orthorhombic Li2RbF3 (space group Immm, orthorhombic), (1 0 0) face, 7.7 Å film by DFT (PBEsol) → electron affinity χ 1.0 eV
tetragonal NbNiGe2 (space group P4/nmm, tetragonal) by DFT (PBEsol) → unit cell dimension a 3.652 Å, unit cell dimension c 8.734 Å
Ti5S4 (space group I4/m), Cl substituting for S, 1 in 12 by SOGGA → density of states within about 0.4 eV of the Fermi energy 0.722 states/eV per atom
trigonal SnNiAuIn (space group P3m1, trigonal), neutral V_Sn (site 2 of 3), 36-atom cell by r2SCAN meta-GGA → density of states within about 0.4 eV of the Fermi energy 0.420 states/eV per atom
CaNiAgGe (space group P4/nmm) by PET-OMat-S (machine-learned potential) → lowest zone-centre optic mode frequency (negative when imaginary) 30.06 cm^-1
rhombohedral CuGePS (space group R3m, rhombohedral), (11-20) face, 3.7 Å film by r2SCAN+rVV10+SOC → electron affinity χ 4.2 eV
tetragonal PdRuZr4 (space group P4/mmm, tetragonal), neutral Pd_Ru, 24-atom cell, from the pure elements by r2SCAN+SOC → formation enthalpy -0.1 eV
orthorhombic WYN3 (space group Ama2, orthorhombic), (0 1 0) face, 21.7 Å film by r2SCAN meta-GGA → VBM depth below vacuum 4.9 eV
orthorhombic Y2Sb (space group Pnma, orthorhombic), (1 1 0) face, 7.6 Å film by AM05 → density of states within about 0.2 eV of the Fermi energy 1.379 states/eV per atom
SnGeSi2O8 (space group P-4) by DSH → theoretical max. energy gap near E_F 8.445 eV, theoretical energy gap between occupied and unoccupied states 8.445 eV
monoclinic AuK4Br2Cl (space group P2/m, monoclinic) by HLE17 → electron band mass 0.83 m₀
tetragonal ordered CdS0.5Te0.5 (space group I-42d, tetragonal) by HSE06 hybrid DFT → stiffness matrix element C44 24.09 GPa, VRH Poisson's ratio 0.347, polycrystalline longitudinal elastic wave velocity v_l 3.639 km/s, isotropic aggregate V_S 1.760 km/s, Θ_D (elastic) 189.4 K